DFT results

When the reaction Ir(CH2CHCH2)(CO)3* → Ir(CO)3* + CH2CHCH2* on Al/Ir-terminated IrAl(110) is calculated with r²SCAN+rVV10//rev-vdW-DF2 (remark: this method puts whole depositions too far uphill), the reaction energy (each species adsorbed separately) is -0.47 eV.
When a single Cl atom on clean rutile-phase GeO2(110) (coverage 0.93 per nm²) is calculated with r²SCAN+rVV10, the net Bader charge on the adsorbate is -0.26 e, the vacuum level shift on adsorption is -0.10 eV and the magnitude of the adsorbate's Hirshfeld spin moment is 0.46 μB.
When the reaction Ga(C2H5)* + 2 F* → Ga vacancy + GaF2(C2H5)(g) at a top Ga atom (originally bonded to 5 F) on 5-coordinated surface site of GaF3 (01-12) (2.01 nm² cell) is calculated with RPBE//r²SCAN+rVV10 (remark: not checked against measurements; a state may be metastable), the desorption energy of the etch product is 1.05 eV.
When single gold adatom on suspended monolayer InSe without defects is calculated with HSE06+rVV10 on r²SCAN+rVV10 geometries (remark: the same calculation in r2SCAN+rVV10 missed its lab check), the binding energy (at its deepest site, against the free atom, positive if bound) is 1.95 eV.
When a free pair of neutral fluorine and technetium atoms (lowest electronic state found) is calculated with scalar-relativistic r²SCAN, the highest occupied orbital energy (0.2 Å apart) is -3.56 eV, the highest occupied orbital energy (0.25 Å apart) is -3.63 eV, the highest occupied orbital energy (0.3 Å apart) is -3.87 eV, the highest occupied orbital energy (0.35 Å apart) is -3.95 eV, the highest occupied orbital energy (0.4 Å apart) is -3.99 eV and the highest occupied orbital energy (0.45 Å apart) is -4.00 eV.
We ran transition-state theory on r²SCAN+rVV10 on HfCl4 adsorbed on TiN(111), with a full layer of O in the places of the next N, and H on one O in three (0.93 nm² cell) (remark: not checked against measurements; includes a surface proton's move) and found that its Arrhenius activation energy of molecular desorption (250 °C) is 1.32 eV, its log10 of the prefactor of molecular desorption in s⁻¹ (250 °C) is 18.1, its log10 of the rate constant of molecular desorption in s⁻¹ (150 °C) is 2.4, its log10 of the rate constant of molecular desorption in s⁻¹ (250 °C) is 5.4, its log10 of the rate constant of molecular desorption in s⁻¹ (350 °C) is 7.4 and its log10 of the rate constant of molecular desorption in s⁻¹ (450 °C) is 8.9.
When Sn on C's site in B4C [Cm] (on the 2a site with 6 B neighbours at a mean 1.74 Å) is calculated with r2SCAN, the distance from the Sn atom to its nearest neighbour, B (charge 0) is 1.92 Å, the displacement of the Sn atom from the lattice site (charge 0) is 0.33 Å, the distance from the Sn atom to its nearest neighbour, B (charge -2) is 1.97 Å and the displacement of the Sn atom from the lattice site (charge -2) is 0.43 Å.
When the gas-phase reaction SiMe3(NMe2) → SiMe3 + NMe2 is calculated with a collision-limit estimate on r²SCAN-D4//PBE0-D3(BJ) (remark: not checked against measurements), the log10 of an upper bound on the high-pressure rate constant in s⁻¹ (200 °C) is -20.2, the log10 of an upper bound on the high-pressure rate constant in s⁻¹ (300 °C) is -13.3 and the log10 of an upper bound on the high-pressure rate constant in s⁻¹ (400 °C) is -8.5.
When an S atom (in SH; bonded to H, and to Al of the surface) of reacted H2S (split into SH (on Al) and H (on O)) on clean (0001)-oriented α-Al2O3 surface (coverage 0.73 per nm²) is calculated with r²SCAN on r²SCAN+rVV10 geometries (remark: other products may be lower), the Bader charge of S (ground state) is -0.72 e, the Bader charge of S (with the core hole, counting its charge) is -0.35 e and the adsorbate's gain of Bader electrons with the core hole (which overstates the charge transfer) is 0.15.
When an O atom (bonded to 2 In and 2 Zn; 2.77 Å from the defect) at interstitial H (charge +1; as a hydroxyl; nearest metals Zn at 2.5 Å, Zn at 2.7 Å, Ga at 2.8 Å, In at 2.8 Å and In at 2.9 Å) in amorphous 2:2:1 indium-gallium-zinc oxide is calculated with HSE06 on r²SCAN geometries (remark: such values missed their lab check; a learned potential made the glass), the quadrupole coupling C_Q of ¹⁷O is 2.21 MHz.
We ran RPBE on a single Ir adatom at a close-packed step of W(110) (remark: the same calculation in r2SCAN+rVV10 missed its lab check on metal adatoms) and found that its adsorption energy at the step's foot, from the free atom (negative if bound) is -7.105 eV.
We ran LDA on CaTiO3 (perovskite, 8 f.u. cell, 1 Sn in place of Ti) (stress-free, space group P1, pseudocubic axes a ≤ b ≤ c) (remark: not checked against measurements; functionals disagree on how polar it is; includes local shifts around the defects) and found that its mean polar displacement of Ti along a is 0.000 Å, its mean polar displacement of Ti along b is 0.001 Å, its mean polar displacement of Ti along c is 0.003 Å and its ionic polarization from formal charges is 0.5 μC/cm².
We ran harmonic transition-state theory on optB88-vdW//rev-vdW-DF2 on H abstraction from adsorbed cyclo[CH(SiH3)CHCHCHCH] giving adsorbed cyclo[CH(SiH2)CHCHCHCH] and adsorbed H on Ni-terminated δ-Ni2Si(100) (b < a < c setting) (remark: the same calculation in rev-vdW-DF2 missed its lab check on barriers; it probably has a faster way to split) and found that its log10 of the forward rate constant in s⁻¹ (200 °C) is 13.0, its log10 of the forward rate constant in s⁻¹ (300 °C) is 13.0, its log10 of the forward rate constant in s⁻¹ (400 °C) is 13.0, its log10 of the backward rate constant in s⁻¹ (300 °C, per site at unit coverages) is 12.5 and its log10 of the reaction probability per collision from the gas (300 °C) is 0.0.
When the gas-phase reaction SnMe3(NHMe) → SnMe3 + NHMe is calculated with a collision-limit estimate on ωB97M(2)//PBE0-D3(BJ) (remark: not checked against measurements), the log10 of an upper bound on the high-pressure rate constant in s⁻¹ (200 °C) is -14.2, the log10 of an upper bound on the high-pressure rate constant in s⁻¹ (300 °C) is -8.5 and the log10 of an upper bound on the high-pressure rate constant in s⁻¹ (400 °C) is -4.5.
When decomposition of adsorbed CHCCCHO to adsorbed CCCHO and adsorbed CH on the Mo(110) surface is calculated with harmonic transition-state theory on optB88-vdW//rev-vdW-DF2 (remark: the same calculation in rev-vdW-DF2 missed its lab check on barriers), the log10 of the forward rate constant in s⁻¹ (200 °C) is 5.7, the log10 of the forward rate constant in s⁻¹ (300 °C) is 7.0, the log10 of the forward rate constant in s⁻¹ (400 °C) is 7.9 and the log10 of the backward rate constant in s⁻¹ (300 °C, per site at unit coverages) is 2.2.
When O-deficient orthorhombic Pca2_1 ZrO2 with uncompensated vacancies on 6.25% of the O sites (stress-free, Zr32O60 cell, uniform polarization reversal with oxygen crossing the cation planes, through Pbcm) is calculated with HSE06 on r²SCAN+rVV10 geometries, the calculated band gap (at the transition state) is 2.35 eV.
When a lattice vacancy in Ge (net spin 1 μB at charge -1 and 2 μB at charge -2, in a metastable form at charge -1) is calculated with HSE06 (remark: the spin is unsure; less sure for a partly filled level; depends on the cell's size; such values missed their lab check), the relaxation energy (charge -1, from the geometry of charge -2) is 0.02 eV, the Huang Rhys factor (charge -1, from the geometry of charge -2) is 1.7, the effective phonon energy (charge -1, along the -1/-2 configuration coordinate) is 12 meV, the relaxation energy (charge -2, from the geometry of charge -1) is 0.02 eV, the Huang Rhys factor (charge -2, from the geometry of charge -1) is 1.8 and the effective phonon energy (charge -2, along the -1/-2 configuration coordinate) is 12 meV.
When a free-standing (001) film of 6 cation layers cut from polar orthorhombic (Pca21) Hf0.5Zr0.5O2 (polar axis c, Hf and Zr in alternate planes, with 1 NH3 taken up on each face per 26 Å² cell, faces named by its polarization as cut) is calculated with r²SCAN+rVV10 (remark: not checked against measurements; the film left that phase as it relaxed, and what it became depends on the search), the mean bond length of NH3 bound to 1 cation (at the polarization's negative face) is 2.35 Å, the mean Bader charge of NH3 bound to 1 cation (at the polarization's negative face) is 0.07 e, the mean bond length of O bound to 2 cations (at the polarization's negative face) is 1.98 Å, the mean Bader charge of O bound to 2 cations (at the polarization's negative face) is -1.25 e, the mean bond length of O bound to 4 cations (at the polarization's negative face) is 2.21 Å and the mean Bader charge of O bound to 4 cations (at the polarization's negative face) is -1.37 e.
We ran PBEsol on HSE06 geometries on a vacancy–boron defect pair (V_N–B_Si) in sinoite (Si2N2O) (charge -1, spin 1/2, about C1 symmetry, nucleus: Si with 1 O at 1.65 Å, 2 N at 1.74 to 1.77 Å and 1 Si at 2.48 Å, 3.43 Å from the atom with the most spin) (remark: this charge is never the stable one) and found that its net spin on the atom (in its Voronoi cell) is 0.164 electrons.
When the etch step (*Si)(*SiH)2SiH + HF(g) → (*SiH)2SiHF + *SiH (HF breaking the Si-Si back bond) on Si(110), with one H on each top Si atom (1.25 nm² cell) is calculated with r²SCAN+rVV10, the zero-point correction to the activation barrier (from the adsorbed state) is -0.05 eV, the zero-point correction to the transition-state energy (relative to the separated reactants) is -0.03 eV, the zero-point correction to the adsorption energy before reaction is 0.02 eV and the zero-point correction to the reaction energy (from the separated reactants to the product) is 0.03 eV.
We ran r²SCAN+rVV10 on the nonpolar orthorhombic Pbcn polymorph of Hf0.5Zr0.5O2 at an Ti cation fraction of 18.8% (stress-free, one quasi-random Hf13Zr13Ti6O64 cell) and found that its mean Bader charge of Ti is 2.38 e, its mean Bader charge of Hf is 2.73 e, its mean Bader charge of Zr is 2.70 e and its mean Bader charge of O is -1.33 e.
We ran r²SCAN ΔSCF on HSE06 geometries on an O atom (bonded to 3 Al at 1.83 to 1.90 Å; 2.6 Å from the defect's centre; 4.1 Å into the amorphous Al2O3 from the interface) at an O vacancy (charge 0; 5.8 Å into the amorphous Al2O3 from the interface) in a stack of Al2O3/In0.5Ga0.5As(001) with the substrate ending in a cation plane (remark: atoms' shifts narrowly missed their lab check; one small model of the interface; the alloy is an ordered stand-in) and found that its core-level O 1s binding-energy shift (relative to the mean line inside the amorphous Al2O3 without the defect) is -0.29 eV.
When Pt(MeCp)Me3 adsorbed on β-Si3N4(0001) with 6.0 NH2 and 6.0 NH per nm² (coverage 0.67 per nm², intact) is calculated with HSE06-D3//r²SCAN+rVV10 (remark: not checked against measurements), the adsorption energy (negative if bound) is -0.70 eV.
When the reaction Rh(EtCp)(chd)* → Rh(cyclo[C(CHCH3)CHCHCHCH])(chd)* + H* on Rh(111) (chd: 1,3-cyclohexadiene) is calculated with RPBE//rev-vdW-DF2 (remark: this method puts whole depositions too far uphill), the reaction energy (each species adsorbed separately) is -0.86 eV.
We ran r²SCAN+rVV10 on rescaled rev-vdW-DF2 geometries on Zr in place of one Al atom 5.8 Å below the Al-terminated RuAl(100) surface (remark: the same calculation in rev-vdW-DF2 missed its lab check on pure metals) and found that its substitution energy (Zr taken from solid Zr, Al returned to solid Al) is -0.07 eV.
We ran r2SCAN on C/NiSi2(111), Si-terminated, CaF2-type substrate, one adsorbed C atom per cell (cut with its top layer 0.78 Å above the next (Ni) layer, 151 Å² surface cell) and found that its mean Ni-C bond length between added atoms and the substrate is 2.02 Å and its mean Si-C bond length between added atoms and the substrate is 1.96 Å.
We ran LAK + Boltzmann transport with a constant relaxation time on cubic Li2PdIn [F-43m, No. 216] (r2SCAN structure) (remark: the same calculation in r2SCAN missed its lab check on Hall coefficients for a constant mean free path; the mean Hall coefficient's sign depends on the scattering that is assumed) and found that its ordinary weak-field Hall coefficient at 295 K (negative if electron-like) is 0.540 ×10⁻¹⁰ m³/C.
When a free-standing (112) film of 8 cation layers cut from tetragonal (P42/nmc) ZrO2 (indexed on a 3.6 × 3.6 × 5.2 Å cell, with 1 × (O replaced by 2 Cl) on each face per 37 Å² cell) is calculated with r²SCAN+rVV10 (remark: not checked against measurements; it may have no barrier to the lower form; only metastable; the k-mesh can miss a band edge), the ionisation energy (mean of both faces) is 8.30 eV, the electron affinity (mean of both faces) is 4.41 eV and the calculated band gap (counting any surface states) is 3.89 eV.
When W(NtBu)2(NMe2)2 adsorbed on a free sheet of graphene (coverage 0.77 per nm², intact) is calculated with r²SCAN+rVV10, the net Bader charge on the adsorbate is -0.01 e and the work function change on adsorption is -0.15 eV.
We ran r2SCAN on a •Si≡C3 center with F added close to the interface of SiO2 with (11-20)-oriented 4H-SiC (0.8 Å into the 4H-SiC from interface 2) (remark: one site in one model; the site was built around H, so may be tight; a lower structure may be missing; not checked against measurements) and found that its binding energy (positive if bound) relative to a free F atom (charge 0 before and after) is 6.08 eV, its binding energy (positive if bound) relative to a free F atom (Fermi level at the VBM of 4H-SiC) is 4.84 eV, its binding energy (positive if bound) relative to a free F atom (Fermi level at mid-gap of 4H-SiC) is 6.08 eV and its binding energy (positive if bound) relative to a free F atom (Fermi level at the CBM of 4H-SiC) is 6.05 eV.
We ran DD-r²SCAN on interstitial C in β-Ga2O3 [C2/m] (net spin 1 μB at charge -1 and 0 μB at charge -2) (remark: the host also self-traps holes; such barriers missed their lab check, and real ones can be far lower) and found that its Marcus capture barrier (hole capture at charge -2) is 1.99 eV.
When a Si vacancy with added 3 H near the interface of SiO2 on Si(001) (model 3) (3.4 Å into the Si from interface 1) is calculated with HSE06 (remark: one site in one model; this method missed its lab check), the isotropic Si-29 hyperfine coupling of the atom with the most spin (charge state 0) is -295.3 MHz.